Calculated properties

SnCdGe2As4 in No. 8 | DFT-PBEsol | density of states within about 0.2 eV of the Fermi energy 0.328 states/eV per atom
CaHg2As2 in I4/mmm | DFT-PBEsol | density of states within about 0.2 eV of the Fermi energy 0.396 states/eV per atom
Li3Mg in No. 225 | PBE+D3 | density of states within about 0.2 eV of the Fermi energy 0.504 states/eV per atom | ⟨v_F⟩ 7.896 10⁵ m/s
InGaNSb in No. 160 | DFT-PBE | density of states within about 0.2 eV of the Fermi energy 0.204 states/eV per atom
Ge2SiC in Pmm2, at 9 GPa | vdW-DF-cx | density of states within about 0.2 eV of the Fermi energy 0.133 states/eV per atom
tin (Sn) in No. 74, under biaxial strain of -3% in the (001) plane | DFT-PBEsol | density of states within about 0.2 eV of the Fermi energy 0.430 states/eV per atom | ⟨v_F⟩ 13.09 10⁵ m/s | average in-plane stress (σ_xx + σ_yy)/2 (tensile > 0) -4.141 GPa
TaSiCSn in No. 25, at 10 gigapascals | LAK | density of states within about 0.2 eV of the Fermi energy 0.430 states/eV per atom
SrCaHfTaO6 in I-4 | DFT-PBEsol | density of states within about 0.2 eV of the Fermi energy 0.238 states/eV per atom
PbGe2SnTe5 in No. 156, +2% biaxial strain in (0001), no Poisson relaxation | rev-vdW-DF2 (remark: doubtful) | density of states within about 0.2 eV of the Fermi energy 0.499 states/eV per atom
ScMnCo in No. 74, shear strain of +3.38% between the [010] and [001] directions | DFT-PBE (remark: not the ground state) | density of states within about 0.2 eV of the Fermi energy 0.918 states/eV per atom | spin polarization near E_F 5.50 % | largest atomic spin magnetic moment 0.904 μB
Co3Cu3Sn2 in No. 25, uniaxial [100] strain of +1.2% | DFT-PBE | density of states within about 0.2 eV of the Fermi energy 0.915 states/eV per atom | spin polarization near E_F -46.41 % | largest atomic spin magnetic moment 1.080 μB
CoNiAl2 in No. 65 | rSCAN | density of states within about 0.2 eV of the Fermi energy 0.591 states/eV per atom
CoPd2Pt in Cm, on the lattice of CoPd2Ni | revPBE | density of states within about 0.2 eV of the Fermi energy 1.013 states/eV per atom | ⟨v_F⟩ 3.161 10⁵ m/s | spin polarization near E_F -53.28 % | largest atomic spin magnetic moment 2.044 μB
ordered Zr0.5Hf0.5N in No. 123 | DFT-PBEsol | density of states within about 0.2 eV of the Fermi energy 0.318 states/eV per atom | ⟨v_F⟩ 9.868 10⁵ m/s
Cu2NbN2Br in P-6m2, +4.5% biaxial strain in the (10-10) plane | DFT-r2SCAN | density of states within about 0.2 eV of the Fermi energy 0.693 states/eV per atom
Cs2LiAsI6 in No. 123, under biaxial strain of +3% in the (001) plane | DFT-r2SCAN | density of states within about 0.2 eV of the Fermi energy 0.403 states/eV per atom
fcc copper | revPBE | density of states within about 0.2 eV of the Fermi energy 0.313 states/eV per atom | ⟨v_F⟩ 10.68 10⁵ m/s
Sn5C3 in No. 215 | PW91 | density of states within about 0.2 eV of the Fermi energy 0.253 states/eV per atom
SrCu2O3 in Cmmm, -3.6% biaxial strain in the (010) plane | DFT-r2SCAN | density of states within about 0.2 eV of the Fermi energy 0.321 states/eV per atom | energy difference ΔE with respect to the unstrained lattice 21.71 meV per atom | average in-plane stress (σ_xx + σ_yy)/2 (tensile > 0) -7.611 GPa
zirconium trichloride (ZrCl3) in No. 193 | DFT (LDA) (remark: doubtful) | density of states within about 0.2 eV of the Fermi energy 0.412 states/eV per atom
L12 TaIr3 in No. 221 | DFT-PBE | density of states within about 0.2 eV of the Fermi energy 0.373 states/eV per atom | ⟨v_F⟩ 5.906 10⁵ m/s
PbSiGe2 in R3m | DFT-PBE (remark: doubtful: the k-mesh, or the interpolation on it, may be too coarse) | density of states within about 0.2 eV of the Fermi energy 0.151 states/eV per atom | ⟨v_F⟩ 6.043 10⁵ m/s
TiMoN2 in No. 187 | DFT-PBEsol | density of states within about 0.2 eV of the Fermi energy 0.345 states/eV per atom | ⟨v_F⟩ 2.083 10⁵ m/s | directionally averaged bare plasma frequency 2.192 eV | unscreened plasma energy in the basal plane 2.492 eV | ħω_p,c 1.415 eV | orientation-averaged ρλ product 25.34 10⁻¹⁶ Ω m²
δ1-molybdenum mononitride | LDA+SOC | density of states within about 0.2 eV of the Fermi energy 0.567 states/eV per atom | ⟨v_F⟩ 5.987 10⁵ m/s